First-principles data

Compound, System, Functional, Remark, Gibbs energy of the reactant complex relative to the separated reactants (25 °C) [kJ/mol], "Gibbs energy of the first transition state relative to the separated reactants (Si-O forms, 25 °C) [kJ/mol]", "Gibbs energy of the intermediate relative to the separated reactants (adduct, 25 °C) [kJ/mol]", "Gibbs energy of the second transition state relative to the separated reactants (Si-N breaks, 25 °C) [kJ/mol]", Gibbs energy of the product complex relative to the separated reactants (25 °C) [kJ/mol]
aqueous cleavage of the Si-N bond of Si(OSi(OH)3)(OH)2-NHSiH3 (a cluster model of nitride with silica on it) by H3PO4 with H3O⁺, "3 further explicit waters, etchant at 1 mol/L, its parts already together, associative path", ωB97M-V/SMD//B3LYP-D4, this method missed its lab check, 20.6, 26.0, 0.1, 14.0, -45.5